Calculated properties

Within RPBE ΔSCF on r2SCAN+rVV10 geometries, a surface Ta atom (bonded to 5 N, and to O of the adsorbate; 0.7 Å below the adsorbate-free surface's top heavy atom) beside intact adsorbed H2O on distorted form of the adsorbate-free c-TaN(100) surface (areal coverage of 0.65 per square nanometer) (remark: its lab check passed, but had no case like this; the thin slab distorts; the surface is metastable, as it has a lower form; the slab is probably too thin, so it may be 0.4 eV off; at best metastable, as a reacted form is lower) is found to have a Ta 4f7/2 binding energy shift relative to the substrate peak of -0.14 eV.